We ran r2SCAN on HSE06 geometries on a vacancy–B defect pair (Vac_Ga–B_Ga) in wurtzite GaN [P6₃mc, #186] (charge -1, spin 1, about C1 symmetry, nucleus: Ga with 4 N at 1.93 to 2.00 Å, 2.0 Å from the atom with the most spin) and found that its CQ(⁶⁹Ga) is 15.0 MHz and its ∫(ρ↑ − ρ↓) dV over the atom's Voronoi cell is -0.006 electrons.
We ran PBEsol on HSE06 geometries on a Ga vacancy defect (Vac_Ga) in β-Ga₂O₃ (charge +2, spin 3/2, on the Ga site with 4 O at a mean 1.84 Å, about C1 symmetry, nucleus: Ga with 6 O at 1.90 to 2.11 Å, 1.98 Å from the atom with the most spin) (remark: a lower, rearranged state exists; the state is in doubt; the ground state is unsure) and found that its CQ(⁶⁹Ga) is 15.4 MHz and its ∫(ρ↑ − ρ↓) dV over the atom's Voronoi cell is -0.007 electrons.
When a F–Si defect pair (Fᵢ–Si_Ga) in ZnGaInO₄ [P2/m, #10] (Ga and Zn ordered in rows, charge +1, spin 1/2, about C1 symmetry, nucleus: Ga with 5 O at 1.87 to 2.13 Å, 3.58 Å from the atom with the most spin) is calculated with DFT-HSE06 (remark: a lower, rearranged state exists), the CQ(⁶⁹Ga) is 7.16 MHz, the η_EFG is 0.15, the ∫(ρ↑ − ρ↓) dV over the atom's Voronoi cell is 0.002 electrons, the s contribution to the site's PAW-sphere spin magnetisation is -0.001 electrons and the integrated d spin density inside the atomic PAW sphere is 0.003 electrons.